Simulation summary

Task: estimate the r2SCAN result for rhombohedral dysprosium(III) sulfide (Dy2S3) (R-3c, #167) (remark: 4f levels left out).
Answer: theoretical band gap 2.88 eV
Experiment gives Dy2S3 (γ, Th3P4-defect structure, I-43d) an optical gap of 3.0 eV (optical absorption edge).

Task: estimate the HSE06 result for SrGe2O5 (Pnma).
Answer: theoretical band gap 4.56 eV

Q: What does HSE06 give for tetragonal LiVN2 (I-42d, #122)?
A: The theoretical band gap is 2.26 eV.

Task: estimate the HSE06 result for orthorhombic HfTa2O7 (Pnna, #52).
Answer: theoretical band gap 4.51 eV

Task: estimate the HSE06 result for orthorhombic Li2La2PdPt3O8 (Pmm2, #25).
Answer: theoretical band gap 0.62 eV

Task: estimate the DD-r2SCANH result for rhombohedral CaMgS2 (R-3m, #166).
Answer: theoretical band gap 4.52 eV

Task: estimate the HSE06 result for tetragonal zinc aluminum telluride (ZnAl2Te4) (P-42c, #112).
Answer: theoretical band gap 2.31 eV

Q: What does r2SCAN give for orthorhombic BaHo2PdO5 (Pnma, #62) (remark: 4f levels left out)?
A: The theoretical band gap is 2.05 eV.

Task: estimate the HSE06 result for cubic Cu12Si3S8 (Fm-3m, #225).
Answer: theoretical band gap 1.85 eV

Task: estimate the HSE06 result for monoclinic LaSbSiO6 (P21/m, #11).
Answer: theoretical band gap 4.52 eV

Q: What does r2SCAN give for rhombohedral CaCoO2 (R-3m, #166)?
A: The theoretical band gap is 1.33 eV.

Task: estimate the G0W0 with spin-orbit coupling result for zinc silicate phase III.
Answer: theoretical band gap 5.76 eV
In experiments on Zn2SiO4 (willemite, R-3), the band gap is 5.4 eV.

Task: estimate the evGW0 result for orthorhombic Li2BaTe2 (Pnma, #62).
Answer: theoretical band gap 3.38 eV

Q: What does r2SCAN give for GdFeNi4 (Pmma)?
A: The theoretical band gap is 0.00 eV.

Task: estimate the LDA result for rhombohedral GaAl4B6 (R-3m, #166).
Answer: theoretical band gap 0.00 eV

Q: What does HSE06 give for MoNOF7 (R3m)?
A: The theoretical band gap is 4.38 eV.

Q: What does r2SCAN give for hexagonal ordered ZnSe0.25S0.75 (P63mc, #186)?
A: The theoretical band gap is 2.51 eV.

Task: estimate the r2SCAN0 result for trigonal CsPr2LuI2O12 (P-3, #147) (remark: 4f levels left out).
Answer: theoretical band gap 6.24 eV

Task: estimate the r2SCAN+rVV10 result for rhombohedral KGaAl2SnP4 (R3m, #160).
Answer: theoretical band gap 1.19 eV

Q: What does HSE06 give for tetragonal Rb2Li2Mg3H3F7 (I4mm, #107)?
A: The theoretical band gap is 7.46 eV.

Task: estimate the r2SCAN result for orthorhombic CaIrAl (Pnma, #62).
Answer: theoretical band gap 0.00 eV

Task: estimate the HSE06 result for Rb2WO3(TeO3) (P213).
Answer: theoretical band gap 4.80 eV

Q: What does HSE06 give for monoclinic LiAlSiS4 (Pc, #7)?
A: The theoretical band gap is 4.55 eV.

Q: What does HSE06 give for 4H-gallium arsenide (P63mc, #186)?
A: The theoretical band gap is 1.45 eV.
Measurements on GaAs (F-43m) find a band gap of 1.35 eV (direct).